## gas-phase reaction Zr(NMe2)3(hfac) → Zr(NMe2)3 + hfac, hfac: hexafluoroacetylacetonato
PBE0-D3(BJ) results
remark: not checked against measurements
bond-breaking enthalpy at 298 K: 518.4 kJ mol⁻¹
ΔS of reaction at T = 298 K and p = 1 bar: 213 J/(mol K)

## gas-phase reaction BCl3(OH2) → BCl3 + H2O
ωB97M-V//PBE0-D3(BJ) results
remark: this method missed its lab check
bond-breaking enthalpy at 298 K: 26.2 kJ mol⁻¹
Gibbs free energy of reaction at 298 K and 1 bar: -13 kJ mol⁻¹
Gibbs free energy of reaction at 500 K and 1 bar: -40 kJ mol⁻¹
Gibbs free energy of reaction at 700 K and 1 bar: -66 kJ mol⁻¹

## gas-phase reaction InH(NMe2)2 → InH(NMe2) + NMe2
CCSD(T)//PBE0-D3(BJ) results
remark: not checked against measurements
bond-breaking enthalpy at 298 K: 250.8 kJ mol⁻¹

## gas-phase reaction ZrCl3(NMe2) → ZrCl2(NMe2) + Cl
CCSD(T)//PBE0-D3(BJ) results
remark: not checked against measurements
bond-breaking enthalpy at 298 K: 481.4 kJ mol⁻¹

## the gas-phase reaction BMe2(NMe2) → BMe2 + NMe2
ωB97M-V//PBE0-D3(BJ) results
remark: not checked against measurements
bond-breaking enthalpy at 298 K: 519.6 kJ mol⁻¹
Gibbs free energy of reaction at 298 K and 1 bar: 460 kJ mol⁻¹
Gibbs free energy of reaction at 500 K and 1 bar: 420 kJ mol⁻¹
Gibbs free energy of reaction at 700 K and 1 bar: 380 kJ mol⁻¹

## gas-phase reaction Si(NMe2)3(OiPr) → Si(NMe2)3 + OiPr
CCSD(T)//PBE0-D3(BJ) results
remark: not checked against measurements
bond-breaking enthalpy at 298 K: 521.7 kJ mol⁻¹

## gas-phase reaction Ti(NH2)(NMe2)3 → Ti(NMe2)3 + NH2
r2SCAN-D4//PBE0-D3(BJ) results
remark: not checked against measurements
bond-breaking enthalpy at 298 K: 374.7 kJ mol⁻¹

## gas-phase reaction SiMeF3 → SiF3 + Me
PBE0-D3(BJ) results
bond-breaking enthalpy at 298 K: 414.7 kJ mol⁻¹
ΔS of reaction at T = 298 K and p = 1 bar: 163 J/(mol K)